Formula, System, Theory, Remark, Reaction energy (from the separated reactants to the adsorbed products) [eV]
amorphous WO3 with 4.1 OH per nm² (a model of tungsten's native oxide), "reaction Mo(C6H6)2 → C12H11Mo* + H* (by C-H scission), 1.46 nm² cell", optB88-vdW//r2SCAN+rVV10, not checked against measurements; a structure isn't fully relaxed; one patch of a glass that a learned potential made; the path was followed in a higher electronic state, -0.37